Computed values

Task: estimate the PET-OMat-S (machine-learned potential) result for HfAuCuZn [F-43m].
Answer: volume 16.4 A^3/atom

Q: What does r²SCAN+SOC give for neutral interstitial Ga (Ga$_{i}$) in La$_{2}$Cu$_{4}$Zn$_{3}$Ga [P-4m2] (vs. pure elements, 30 atoms/cell) (remark: doubtful: it includes the strain energy of another functional's geometry)?
A: The formation enthalpy is 0.40 eV.

Task: estimate the DFT-PBEsol result for Al substituting for Hg in HgAs2 [P-3m1] (11.1% Al).
Answer: average distance from the dopant site to its 6 nearest neighbors 2.767 angstrom and lattice volume change on a per-atom basis 8.059 %

Task: estimate the DFT-PBEsol result for ScRh$_{2}$Sn [P4/mmm].
Answer: bulk modulus B$_{0}$ 172 GPa

Q: What does SCAN+rVV10 give for a neutral S vacancy (site 4 of 4) in TaMo2SnS8 [P-6m2] (36-atom cell)?
A: The N(E) within ~0.4 eV of E$_{F}$ is 0.128 states/eV per atom.

Task: estimate the DFT (r2SCAN) result for a Ti substitutional on Cu (Ti$_{Cu}$) in stannite Cu$_{2}$ZnGeSe$_{4}$ (on 1 of 8 sublattice sites) (remark: doubtful: the moment doesn't fit the electron count, so bands are partly filled on this k-mesh).
Answer: total magnetization of the cell 1.524 μ_B and largest atomic spin magnetic moment 1.280 μ_B

Task: estimate the r²SCAN+D3(BJ) result for a freestanding sheet of Cu$_{2}$MoBr$_{6}$ [R-3] (N = 2 layers).
Answer: theoretical energy gap 0.00 eV

Task: estimate the HISS result for the (110) Fe$_{2}$PtPdNi$_{2}$ surface [P4/mmm] (7.4-Å-thick slab).
Answer: work function Φ 4.49 eV

Task: estimate the DFT (r2SCAN) result for a vanadium substitutional on Zn (site 2 of 4) in Cd$_{3}$HgZn$_{4}$Te$_{8}$ [R3m] (on 1 of 12 sublattice sites).
Answer: unit-cell parameter a 4.483 angstrom, cell parameter along the c axis 88.14 angstrom, average distance from the dopant site to its 4 nearest neighbors 2.753 angstrom and lattice volume change on a per-atom basis 0.429 %

Q: What does hybrid DFT (HSE06) give for Te substituting for Br in a sheet of Sc2O2ClBr (1 in 4)?
A: The substitutional energy is 2.77 eV.

Task: estimate the rev-vdW-DF2 result for a Lu substitutional on Sc (Lu$_{Sc}$) (6-fold site) in Sc$_{5}$InAl$_{2}$ [I4/mcm] (on 1 of 20 sublattice sites).
Answer: N(E) within ~0.4 eV of E$_{F}$ 1.115 states/eV per atom

Task: estimate the DFT (r2SCAN) result for a Cu substitutional on Si (Cu$_{Si}$) (next to 8 Mo and 2 Si) in Mo$_{5}$Si$_{3}$ [C2/c] (on 1 of 12 sublattice sites).
Answer: N(E) within ~0.4 eV of E$_{F}$ 0.584 states/eV per atom

Task: estimate the hybrid DFT (HSE06) result for the (10-10) surface of Y3Ir2NiAl3 [P-62m] (6.0 Å film).
Answer: work function Φ 3.15 eV

Task: estimate the DFT (LDA) result for a Sb substitutional on Ge (Sb$_{Ge}$) (next to 2 Ge and 2 Sn) in Sn$_{5}$Ge$_{5}$Si$_{2}$ [Pm] (on 1 of 10 sublattice sites).
Answer: N(E) within ~0.4 eV of E$_{F}$ 0.177 states/eV per atom

Task: estimate the PET-OMat-S (machine-learned potential) result for the (001) Pt$_{6}$Pd$_{5}$Ga surface [Immm] (17.5-Å-thick slab).
Answer: γ$_{surf}$ 1.66 J m⁻²

Q: What does HISS give for the (100) RbAuSe surface [Cmcm] (6.8-Å-thick slab)?
A: The valence band maximum below the vacuum level is 5.27 eV.

Q: What does DFT-PBEsol give for an As substitutional on Fe (As$_{Fe}$) (next to 8 Fe) in Fe$_{11}$Si$_{5}$ [Pm-3m] (on 1 of 22 sublattice sites)?
A: The N(E) within ~0.4 eV of E$_{F}$ is 0.662 states/eV per atom, the spin polarization near the Fermi level is 37.30 %, the total magnetization of the cell is 21.01 μ_B and the largest atomic spin magnetic moment is 2.655 μ_B.

Q: What does rev-vdW-DF2 give for the (100) HfRhAl surface [Pnma] (12.6-Å-thick slab)?
A: The work function Φ is 3.44 eV.

Q: What does DFT-PBEsol give for the (11-20) Mg$_{4}$PtSi$_{2}$ surface [R-3m] (11.0-Å-thick slab)?
A: The γ$_{surf}$ is 0.98 J m⁻².

Q: What does DFT (r2SCAN) give for the (010) RaS$_{2}$ surface [C2/c] (9.6-Å-thick slab) (remark: doubtful: it includes the strain energy of another functional's geometry)?
A: The γ$_{surf}$ is 0.58 J m⁻².

Task: estimate the optB88-vdW result for the (010) Y$_{2}$PdGe surface [P2$_{1}$/m] (12.8-Å-thick slab).
Answer: work function Φ 3.52 eV

Task: estimate the PET-OMat-S (machine-learned potential) result for Cd$_{2}$Ge$_{2}$PBi$_{3}$ [C2].
Answer: bulk modulus B$_{0}$ 38 GPa

Task: estimate the PET-OMat-S (machine-learned potential) result for Sc$_{3}$Ir$_{2}$NiSn$_{3}$ [P-62m].
Answer: elastic stiffness constant C$_{44}$ 77.52 GPa and ν$_{H}$ 0.273

Task: estimate the DFT (LDA) result for a P substitutional on S (P$_{S}$) in KHS [Cmcm] (on 1 of 8 sublattice sites) (remark: doubtful: it includes the strain energy of another functional's geometry).
Answer: substitutional energy 3.15 eV